Computed values

Within SG4, ordered Zn0.5Cd0.5SnP1.5As0.5 in P1, triclinic is found to have a hole effective mass mh* harmonically averaged over directions of 0.087 m_e.